Mn2CoGaC (P4/mmm) by DFT (r2SCAN) -> shortest Co–C bond length 1.88 Å, shortest Mn–C bond length 1.98 Å, shortest Mn–Ga bond length 2.73 Å
KH2PO4 (I-42d) by DFT (r2SCAN) -> shortest H–O bond length 1.20 Å, shortest P–O bond length 1.54 Å, shortest K–O bond length 2.82 Å
PtGe (P63/mmc) by DFT (r2SCAN) -> shortest Pt–Ge bond length 2.59 Å
Ba4Ca5 (I4/mmm) by DFT (r2SCAN) -> nearest-neighbour spacing d(Ca–Ca) 3.98 Å, shortest Ba–Ca bond length 4.13 Å
La2Pt3Ga4Al (P-4m2) by DFT (r2SCAN) -> shortest Pt–Ga bond length 2.51 Å, shortest Ga–Al bond length 2.60 Å, shortest La–Pt bond length 3.28 Å
Sr3Ca2Cu (Immm) by DFT (r2SCAN) -> shortest Sr–Cu bond length 3.00 Å, shortest Sr–Ca bond length 4.00 Å
Nb2Se3 (P3m1) by r2SCAN+rVV10 -> shortest Nb–Se bond length 2.59 Å
Rb3PaU2Te6 (C2/m) by r2SCAN+rVV10 -> shortest Pa–Te bond length 3.15 Å, shortest U–Te bond length 3.17 Å, shortest Rb–Te bond length 3.60 Å
Sc7Zr5 (Cm) by DFT (r2SCAN) -> nearest-neighbour spacing d(Zr–Zr) 3.13 Å, shortest Sc–Zr bond length 3.15 Å, nearest-neighbour spacing d(Sc–Sc) 3.19 Å
LiScP2S6 (P-31c) by r2SCAN+rVV10 -> shortest P–S bond length 2.03 Å, shortest Sc–S bond length 2.60 Å, shortest Li–S bond length 2.68 Å
Sc3Au4Zn (P4/mmm) by DFT (r2SCAN) -> shortest Au–Zn bond length 2.80 Å, shortest Sc–Au bond length 2.87 Å
Sr2SeS (P4/mmm) by r2SCAN+rVV10 -> shortest Sr–S bond length 3.07 Å, shortest Sr–Se bond length 3.07 Å
Cu3P11 (Cm) by DFT (r2SCAN) -> nearest-neighbour spacing d(P–P) 2.18 Å, shortest Cu–P bond length 2.25 Å
MgZr2Au3 (P4/mmm) by DFT (r2SCAN) -> shortest Mg–Au bond length 2.84 Å, shortest Zr–Au bond length 2.97 Å
Sr8Ca2Mg (C2/m) by DFT (r2SCAN) -> shortest Sr–Mg bond length 3.70 Å, nearest-neighbour spacing d(Ca–Ca) 3.87 Å, shortest Sr–Ca bond length 3.99 Å
Lu(SeO3)F (P21/m) by DFT (r2SCAN) -> shortest Se–O bond length 1.67 Å, shortest Lu–F bond length 2.14 Å